PBE run on cubic Al4 La3 O12 Y1 in Im-3m (remark: doubtful) finished: hole effective mass mh* harmonically averaged over directions = 0.873 m_0
r2SCAN run on rhombohedral Al5 N6 Sc1 in R3 finished: unit-cell parameter a = 5.528 angstrom, lattice parameter c = 14.91 angstrom
PBE+D3(BJ) run on beta-PbO in Pbcm, sheet, 1 layer finished: cleaving energy = 0.39 J/m^2
PBE run on (11-20)-oriented hexagonal C1 Si1 surface in P6_3/mmc, 5.7 Å thick (remark: doubtful) finished: near-Fermi-level density of states (DOS, window half-width ≈ 0.4 eV) = 0.075 states/eV per atom